Simulation summary

With r²SCAN+rVV10, we obtain for cubic potassium molybdenum oxide KMoO₃(100) surface [Pm3̄m, #221] a surface energy of 1.1 J/m².
Calculations on orthorhombic ruthenium silicide RuSi(101) surface [Pnma, #62] with r2SCAN yield a surface energy of 2.2 J/m².
Calculations on the (10-2) surface of PdPtBi2Sb2 [P21] with r2SCAN yield a surface energy of 0.7 J/m².
Calculations on rhombohedral TlOHF₂(112̄0) surface [R3m, #160] with r²SCAN+rVV10 yield a surface energy of 0.2 J/m².
Calculations on the (010) surface of VW2Ga2B4 [Immm] with r2SCAN yield a surface energy of 1.2 J/m².
With r2SCAN, we obtain for tetragonal TaSiS(001) surface [P4/nmm, #129] a surface energy of 0.1 J/m².
Calculations on Cu3Au-type Ni₃Mn(111) surface with r2SCAN yield a surface energy of 2.2 J/m².
Calculations on trigonal lithium tantalum sulfide LiTa₂S₆(21̄1̄1) surface [P3̄1m, #162] with r²SCAN+D4 yield a surface energy of 0.2 J/m².
With r2SCAN, we obtain for orthorhombic nickel indium telluride Ni₃In₆Te(101) surface [Fmm2, #42] (spin-restricted) a surface energy of 0.6 J/m².
With r2SCAN, we obtain for cubic SnHfSrBaO₆(211) surface [F4̄3m, #216] a surface energy of 1.6 J/m².
Calculations on wurtzite InSb(101̄0) surface with r²SCAN+rVV10 yield a surface energy of 0.5 J/m².
With r²SCAN+rVV10, we obtain for monoclinic MoBi₂₂YAs₈Te₂₄(010) surface [Cm, #8] (remark: perhaps lowered by a distortion) a surface energy of 0.4 J/m².
Calculations on tetragonal titanium nickel antimonide Ti₄Ni₅Sb₅(001) surface [I4̄, #82] (spin-restricted) with r2SCAN yield a surface energy of 1.6 J/m².
With r2SCAN, we obtain for the (102) surface of CaBiZnVO6 [P21] a surface energy of 0.6 J/m².
With r2SCAN, we obtain for a (001)-oriented surface of tetragonal Mg₅RhPd₅Bi intermetallic [P4/nmm, #129] a surface energy of 0.5 J/m².
With r2SCAN, we obtain for tetragonal aluminum titanium tantalum oxide AlTiTaO₆(110) surface [P4₂nm, #102] a surface energy of 0.9 J/m².
With PBEsol, we obtain for the (11-23) surface of TaNi2Be [P63/mmc] (no spin) a surface energy of 2.9 J/m².
Calculations on triclinic nickel iron oxide Ni₁₁Fe₂O₁₄(1̄14) surface [P1̄, #2] with r2SCAN yield a surface energy of 1.1 J/m².
With r2SCAN, we obtain for tetragonal lanthanum aluminum oxide LaAlO₃(112) surface [I4/mcm, #140] a surface energy of 1.7 J/m².
Calculations on a (111)-oriented surface of orthorhombic Y₂ZnAl₃ intermetallic [Fmmm, #69] with r2SCAN yield a surface energy of 1.2 J/m².
With r2SCAN, we obtain for tetragonal barium aluminum carbide BaAl₂C₂(001) surface [I4/mmm, #139] a surface energy of 0.8 J/m².
With r2SCAN, we obtain for orthorhombic Al₃BO₆(120) surface [Pnma, #62] a surface energy of 1.9 J/m².
With r2SCAN, we obtain for the (10-13) surface of Ga5Al(BO3)6 [P-3] a surface energy of 1.2 J/m².
Calculations on monoclinic SnNaRbGeO₅(001) surface [P2₁/c, #14] with r2SCAN yield a surface energy of 0.4 J/m².